First-principles data

crystal & system & method & remark & result \\
\hline
GaN & nearest-neighbor Li$_{\mathrm{i}}$–Sc$_{\mathrm{Ga}}$ pair, charge state +1 & DFT (r2SCAN) & - & Bader charge of N (one atom 0.1 Å from the defect's centre) -1.72 e; Bader charge of Ga (mean over 3 atoms 2.0 Å from the defect's centre) 1.58 e; Bader charge of N (one atom 3.1 Å from the defect's centre) -1.62 e; Bader charge of N (mean over 2 atoms 3.2 Å from the defect's centre) -1.66 e; Bader charge of N (mean over 3 atoms 3.3 Å from the defect's centre) -1.66 e; Bader charge of Ga (mean over 3 atoms 3.8 Å from the defect's centre) 1.57 e \\
Ru(0001) fully covered with fcc-site H & N atom (in a molecule with no bond to the surface; bonded to 2 H and C) of intact adsorbed aniline, adsorbed at an areal density of 0.99/nm² & r2SCAN on r2SCAN+rVV10 geometries & - & Bader charge of N (ground state) -1.30 e; Bader charge of N (with the core hole, counting its charge) -1.33 e; adsorbate's gain of Bader electrons with the core hole (which overstates the charge transfer) 0.29 \\
amorphous InGaZnO4 with 6.9 OH per nm² & N atom (in C4H13N2OSn; bonded to 2 C and Sn) of the adsorbed product of the step O-Sn(NMe2)3* + H2O → O-Sn(NMe2)2(OH)* + HNMe2 (earlier: Sn(NMe2)4 binds at O-H and loses NMe2 as HNMe2), coverage 0.86 per nm² & r2SCAN on r2SCAN+rVV10 geometries & one small patch, and a learned potential made the glass; the surface is metastable, as it has a lower form; the product may have lower forms & Bader charge of N (ground state) -1.24 e; Bader charge of N (with the core hole, counting its charge) -1.18 e; adsorbate's gain of Bader electrons with the core hole (which overstates the charge transfer) 0.21 \\
surface of dried amorphous SiO$_{2}$, with exposed Si atoms under strain and 1.4 free OH per square nanometre & N atom (bonded to 2 C and Si; one of 2 alike) of intact adsorbed SiH(NMe2)3, adsorbed at an areal density of 0.69/nm² & r2SCAN on r2SCAN+rVV10 geometries & one small patch, and a learned potential made the glass; the surface is metastable, as it has a lower form; at best metastable, as a reacted form is lower & Bader charge of N (ground state) -1.58 e; Bader charge of N (with the core hole, counting its charge) -1.33 e; adsorbate's gain of Bader electrons with the core hole (which overstates the charge transfer) 0.08 \\